Computed values

When Si$_\text{Hf}$–Zr$_\text{Hf}$ in monoclinic HfO$_{2}$ [P2$_{1}$/c] (charge +1, spin 1/2, about C1 symmetry, nucleus: Si with 5 O at 1.70 to 1.89 Å, part of the defect, 2.76 Å from the atom with the most spin) is calculated with DFT-HSE06, the N↑ − N↓ in the atom's Voronoi cell is -0.007 electrons, the s-projected spin magnetization within the atom's PAW sphere is -0.002 electrons, the spin-up minus spin-down p occupation in the atom's PAW sphere is -0.004 electrons and the N$_{d}$↑ − N$_{d}$↓ in the atom's PAW sphere is -0.001 electrons.

We ran r²SCAN+rVV10//rev-vdW-DF2 on the CH$_{3}$CH$_{2}$OH* → CH$_{3}$CH$_{2}$O* + H* step on the (0001) facet of Ru precovered with 1.3 DMPD per nm² (1.59 nm² cell, dmpd: 2,4-dimethylpentadienyl) (remark: the same calculation in rev-vdW-DF2 missed its lab check on clean surfaces' barriers) and found that its forward barrier E$_{a}$,fwd, referenced to the adsorbed reactant is 0.64 eV and its activation barrier for the back reaction starting from separately adsorbed products is 1.38 eV.

When an O atom (bonded to 3 In and 1 Zn; 2.87 Å from the defect) at an O vacancy holding one H (charge -1; as H on metal; the missing O was bonded to 2 In, 1 Ga and 1 Zn; nearest metals Zn at 2.0 Å, In at 2.2 Å, In at 2.3 Å, Ga at 2.5 Å and Ga at 3.3 Å) in amorphous In-Ga-Zn oxide (In:Ga:Zn = 4:1:1) is calculated with HSE06 on r²SCAN geometries (remark: such values missed their lab check; a learned potential made the glass; it may ionize in a larger cell; metals trap two of the electrons, and in HSE06 such forms are almost never as stable as charge +1), the ¹⁷O QCC (C_Q) is 4.04 MHz.

When a surface Si atom (bonded to 4 O, and to O of the adsorbate; 1.5 Å below the adsorbate-free surface's top heavy atom) beside intact adsorbed O3 on dried amorphous SiO2, with strained, exposed Si and 1.4 free OH per nm² (coverage 0.69 per nm²) is calculated with HSE06 ΔSCF on r²SCAN+rVV10 geometries (remark: its lab check passed, but had no case like this; one small patch, and a learned potential made the glass; the surface is metastable, as it has a lower form; less sure, as electrons probably drifted into a level that the hole pulls down), the Si 2p3/2 core ionization energy (relative to the vacuum level of the surface with no adsorbate, calibrated using one experimental peak) is 109.70 eV and the Si 2p3/2 binding energy shift relative to the substrate peak is 0.84 eV.

We ran DD-PBE0 on HSE06 geometries on Ga$_\text{Hf}$–H$_\text{i}$ in ordered Hf$_{0.5}$Zr$_{0.5}$O$_{2}$ [Pc] (polar orthorhombic phase, Hf and Zr in alternate (001) planes, charge +1, spin 1/2, about C1 symmetry, nucleus: Ga with 5 O at 1.92 to 2.01 Å and 1 H at 2.15 Å, part of the defect, 2.5 Å from the atom with the most spin) (remark: a lower, rearranged state exists; the isotropic part lacks core polarization) and found that its ⁶⁹Ga isotropic hyperfine coupling is -29.9 MHz and its dipolar hyperfine coupling T(⁶⁹Ga) (A∥ = A$_{iso}$ + 2T) is 0.97 MHz.

When Al(CH$_{3}$CH(CH$_{2}$)CH$_{3}$)3* + CuI* → Al(CH$_{3}$CH(CH$_{2}$)CH$_{3}$)3I* + Cu* on the Al/Cu-terminated (101) surface of θ-CuAl$_{2}$ is calculated with r²SCAN+rVV10//rev-vdW-DF2 (remark: this method puts whole depositions too far uphill), the reaction energy at infinite separation of the adsorbed species is 0.17 eV.

When an O atom (bonded to 1 Si at 1.60 Å and 1 Hf at 2.04 Å with an angle of 124°; 2.7 Å from the defect's centre; 0.5 Å into the amorphous SiO2 from the SiO2/HfO2 interface nearest the channel's upper face) at interstitial O (charge -2; 3.1 Å into the amorphous SiO2 from the SiO2/HfO2 interface nearest the channel's upper face) in a stack of HfO$_{2}$/SiO$_{2}$/(001) Si heterostructure is calculated with r²SCAN ΔSCF on HSE06 geometries (remark: atoms' shifts narrowly missed their lab check; one small model of the interface; includes a wider rearrangement of the stack; atoms move off their sites), the ΔE$_{B}$(O 1s) relative to the same atom in the defect-free system is -1.97 eV.

We ran DFT-HSE06 on the point defect C$_\text{O}$ in rock-salt MgO (net spin 3 μB at charge +1 and 2 μB at charge 0) (remark: such barriers missed their lab check, and real ones can be far lower) and found that its Marcus electron-capture barrier, q = +1 is 1.77 eV, its classical hole-capture energy barrier from the crossing of the configuration-coordinate curves, initial charge 0 is 0.40 eV and its nonradiative hole capture barrier in the Marcus approximation, charge state 0 before capture is 0.34 eV.